First-principles data

Within r2SCAN+rVV10, the ligand transfer F* + HBr → Br* + HF, which hands Br to a top In atom (originally bonded to 3 O and 3 F) on In2O3(111) (bixbyite, Ia-3, fluorinated surface, 3.4 F/nm²) (cell area 1.78 nm²) is found to have a d(Br–In) of the new bond in the product of 2.75 angstrom.